Simulation summary

r2SCAN + SOC run on tetragonal Sr2Mn2CuAs2O2 (space group I-4m2) finished: magnetocrystalline anisotropy energy per unit volume = -0.18 MJ/m³